* TiIn<sub>2</sub>F<sub>6</sub> in P-3m1: r2SCAN energy of formation -2.88 eV per atom
* GaPd<sub>8</sub>Co<sub>2</sub> in C2/m: PET-OMat-S (machine-learned potential) energy of formation -0.15 eV per atom
* Fe<sub>2</sub>Ti<sub>2</sub>Zr<sub>2</sub>As<sub>3</sub> in Imm2: SevenNet-l3i5 (machine-learned potential) (remark: doubtful: it relaxed to a cell whose proportions differ from the given one's by over 8%) energy of formation -0.78 eV per atom
* GaAlBi<sub>2</sub>ScN<sub>5</sub> in Cm: HSE06 energy of formation -0.22 eV per atom
* Ti3S3Se2Te in P3m1: r2SCAN+D3(BJ) energy of formation -1.36 eV per atom
* IrSb<sub>3</sub>Se<sub>3</sub>S<sub>5</sub> in Cm: rSCAN (remark: doubtful: it includes the strain energy of another functional's geometry) energy of formation -0.27 eV per atom
* MnPd3PtNi3 in P-4m2: LDA (remark: doubtful: it includes the strain energy of another functional's geometry) energy of formation 0.02 eV per atom
* AgInSn in F-43m: r2SCAN energy of formation 0.02 eV per atom
* ZnPb<sub>2</sub>SSe<sub>2</sub> in I4mm: PET-OMAD-S (machine-learned potential) energy of formation -0.45 eV per atom
* Ag<sub>2</sub>KSbCl<sub>6</sub> in R3: WC energy of formation -1.01 eV per atom
* Bi<sub>4</sub>LiSb<sub>3</sub>O<sub>14</sub> in C2/c: r2SCAN energy of formation -1.55 eV per atom
* SnMgAs<sub>2</sub> in Cm: PBEsol (remark: doubtful: it relaxed to a cell whose proportions differ from the given one's by over 8%) energy of formation -0.21 eV per atom
* CaCdZn2O4 in P3m1: PBEsol+D3(BJ) (remark: doubtful: it includes the strain energy of another functional's geometry) energy of formation -1.64 eV per atom
* WV<sub>8</sub> in I4/mmm: HSE06 energy of formation -0.02 eV per atom
* ordered CdSe0.25S0.25Te0.5 in #39: HSE06 energy of formation -0.66 eV per atom
* HgCN<sub>2</sub> in R-3m: RPA@r2SCAN energy of formation 0.62 eV per atom [measured: HgCN2 (phase not stated): formation enthalpy 276 kJ/mol (298 K)]
* MoNb<sub>2</sub>S<sub>2</sub>Se<sub>4</sub> in P3m1: r2SCAN+rVV10 energy of formation -0.95 eV per atom
* AlGaY<sub>4</sub>N<sub>6</sub> in C2/m: r2SCAN energy of formation -1.43 eV per atom
* AlCo<sub>7</sub> in Fm-3m: PBEsol energy of formation -0.07 eV per atom
* MgGeTeO<sub>6</sub> in P312: r2SCAN energy of formation -1.85 eV per atom
* AuLa<sub>3</sub>N<sub>3</sub> in P4/mmm: vdW-DF2 energy of formation -1.29 eV per atom
* Mo6IrRh in Pm-3: rev-vdW-DF2 energy of formation -0.03 eV per atom
* Ni5Al6 in Immm: vdW-DF-cx (remark: doubtful: it includes the strain energy of another functional's geometry) energy of formation -0.61 eV per atom
* Ni<sub>2</sub>PtCu<sub>5</sub> in I4/mmm: rev-vdW-DF2 energy of formation -0.04 eV per atom
* NiCu4Al5 in P3m1: PET-OMat-S (machine-learned potential) energy of formation -0.13 eV per atom
* ZnAuY<sub>4</sub> in P4/mmm: SCAN energy of formation -0.51 eV per atom
* BiCuLi<sub>2</sub>S<sub>4</sub> in I-42m: PBEsol+D3(BJ) (remark: doubtful: it includes the strain energy of another functional's geometry) energy of formation -0.62 eV per atom
* Pt<sub>9</sub>Pd<sub>3</sub>Sc<sub>2</sub>Mg<sub>2</sub> in Cm, Cm ordered phase, 42% dissimilar pairs: HSE06 (remark: doubtful: it includes the strain energy of another functional's geometry) energy of formation -0.91 eV per atom
* Al<sub>2</sub>Cd<sub>4</sub>Y<sub>3</sub> in C2/m: r2SCAN energy of formation -0.43 eV per atom
* FeMn<sub>3</sub>Hf<sub>2</sub> in R-3m: MACE-MPA-0 (machine-learned potential) energy of formation -0.31 eV per atom
* Zn<sub>5</sub>Au in Cmmm: PET-MAD-S 1.6 (machine-learned potential) energy of formation -0.10 eV per atom
* W<sub>4</sub>Nb<sub>2</sub>TaNi in C2/m: RPA@r2SCAN energy of formation 0.08 eV per atom